Calculated properties

the (010) ZrTi5C6 surface in No. 12 (9.3 Å film) was studied in r2SCAN+SOC, where its work function equals 3.83 eV.

A Ta atom occupying a Ti lattice site (TaTi) in TiNbCo4Al2 in No. 115 (1 in 4) was studied in DFT (PBEsol), where its substitution energy equals 0.68 eV.

the (100) MgZr2In surface in No. 139 (4.4 Å film) was studied in PET-OMat-S (machine-learned potential), where its surface energy equals 1.25 J/m².

Within HSEsol+SOC, Sc2PSb in No. 12 is found to have a calculated band gap of 0.00 eV.